## ZrMoSe2Te2 (space group P-3m1), on the lattice of HfZrSe2Te2
r²SCAN+rVV10 results
mean NN distance: 2.723 angstrom
avg. NN distance at the Mo site (6 neighbors): 2.716 angstrom

## α-O₂Se, applied [110]–[001] shear of +6.75%
r²SCAN+D3(BJ) results
mean NN distance: 1.695 angstrom
d_min(Se–first shell): 1.640 angstrom
distance from Se to its farthest first-shell neighbor: 1.814 angstrom

## ordered In₀.₅Sc₀.₅BN₂ (space group P3m1, #156), lattice fixed to that of InAlB₂N₄
HSE results
mean NN distance: 1.682 angstrom
avg. NN distance at the Sc site (4 neighbors): 1.930 angstrom

## Zr-Ga compound ZrGa (space group Cmcm, #63), lattice fixed to that of ZrSi
r²SCAN results
mean NN distance: 2.597 angstrom
avg. NN distance at the Ga site (9 neighbors): 2.718 angstrom

## Co-Ni-Cu compound CoNiCu₃ (space group Cm, #8), applied [001]–[010] shear of +5.4%
GGA-PBEsol results
mean NN distance: 2.410 angstrom
d_min(Cu–first shell): 2.432 angstrom
distance from Cu to its farthest first-shell neighbor: 2.596 angstrom

## potassium strontium lead iodide K₂SrPbI₆ (space group Fm3̄m, #225), lattice fixed to that of K₂CaPbI₆
HSE results
mean NN distance: 3.378 angstrom
avg. NN distance at the Sr site (6 neighbors): 3.144 angstrom

## GaIn₂SSe₂ (space group P3m1, #156), applied [11̄00]–[0001] shear of +2.4%
r²SCAN+D3(BJ) results
mean NN distance: 2.542 angstrom
d_min(Ga–first shell): 2.495 angstrom
distance from Ga to its farthest first-shell neighbor: 2.618 angstrom

## F₃₀O₆W₇ (space group R3̄, #148), lattice fixed to that of Te₇O₆F₃₀
r²SCAN+rVV10 results
mean NN distance: 1.849 angstrom
avg. NN distance at the W site (6 neighbors): 1.856 angstrom

## MoTaS4 (space group P-6m2), on the lattice of MoReS4
rev-vdW-DF2 results
mean NN distance: 2.426 angstrom
avg. NN distance at the Ta site (6 neighbors): 2.444 angstrom

## titanium niobium silicide Ti₃NbSi₂ (space group Fmm2, #42), lattice fixed to that of ZrTi₃Si₂
r²SCAN results
mean NN distance: 2.622 angstrom
avg. NN distance at the Nb site (15 neighbors): 3.045 angstrom

## hafnium aluminum carbide Hf₂Al₂C₃ (space group C2/m, #12), lattice fixed to that of Hf₂V₂C₃
r²SCAN results
mean NN distance: 2.073 angstrom
avg. NN distance at the Al site (4 neighbors): 2.043 angstrom

## AgCuGeHgSe₄ (space group Ama2, #40), uniaxially strained by +2.4% along [100], zero transverse strain
r²SCAN results
mean NN distance: 2.463 angstrom
d_min(Hg–first shell): 2.593 angstrom
distance from Hg to its farthest first-shell neighbor: 2.743 angstrom

## platinum gallium arsenide Pt₅GaAs (space group P4/mmm, #123), applied [100]–[001] shear of +1.5%
r²SCAN results
mean NN distance: 2.589 angstrom
d_min(As–first shell): 2.514 angstrom
distance from As to its farthest first-shell neighbor: 2.558 angstrom

## V3IrN (space group Pm-3m), on the lattice of Fe3IrN
GGA-PBEsol results
mean NN distance: 2.040 angstrom
avg. NN distance at the V site (2 neighbors): 1.883 angstrom

## Li-Mg-Al compound Li₃MgAl₄ (space group P4̄m2, #115), lattice fixed to that of Li₃MgIn₄
r²SCAN results
mean NN distance: 3.011 angstrom
avg. NN distance at the Al site (10 neighbors): 3.057 angstrom

## Ag₃InO₈P₂ (space group C2/m, #12), +3% equibiaxial strain in (001), other strain components zero
HSE results
mean NN distance: 1.742 angstrom
d_min(O–first shell): 1.523 angstrom
distance from O to its farthest first-shell neighbor: 1.559 angstrom

## Ga-Fe compound GaFe (space group P4/mmm, #123), lattice fixed to that of PtFe
GGA-PBEsol results
mean NN distance: 2.642 angstrom
avg. NN distance at the Ga site (12 neighbors): 2.661 angstrom

## 413 MAX phase AlN₃Ti₄, +2.4% equibiaxial strain in (0001), other strain components zero
GGA-PBEsol results
mean NN distance: 2.195 angstrom
d_min(N–first shell): 2.075 angstrom
distance from N to its farthest first-shell neighbor: 2.147 angstrom

## Ni3Cu2Ga (space group Cmmm), +3% uniaxial strain along [001], other dimensions held
r²SCAN results
mean NN distance: 2.494 angstrom
d_min(Ga–first shell): 2.498 angstrom
distance from Ga to its farthest first-shell neighbor: 2.613 angstrom

## platinum phosphide Pt₂P (space group I4/mcm, #140), lattice fixed to that of Ni₂P
r²SCAN results
mean NN distance: 2.299 angstrom
avg. NN distance at the Pt site (4 neighbors): 2.299 angstrom

## Fe4PtPd (space group F-43m), spins tetrahedral
GGA-PBEsol results
mean NN distance: 2.485 angstrom

## Pd-Cu compound Pd₅Cu₄ (space group I4/mmm, #139), +2% equibiaxial strain in (100), other strain components zero
r²SCAN results
mean NN distance: 2.666 angstrom
d_min(Pd–first shell): 2.659 angstrom
distance from Pd to its farthest first-shell neighbor: 2.865 angstrom

## At₃P (space group R3̄, #148), +1.5% equibiaxial strain in (0001), other strain components zero
rev-vdW-DF2 results
mean NN distance: 2.744 angstrom
d_min(P–first shell): 2.744 angstrom
distance from P to its farthest first-shell neighbor: 3.138 angstrom

## Rb2KAs (space group P63/mmc), +1% biaxial strain in the (0001) plane, other dimensions held
HSE results
mean NN distance: 3.529 angstrom
d_min(Rb–first shell): 3.614 angstrom
distance from Rb to its farthest first-shell neighbor: 3.902 angstrom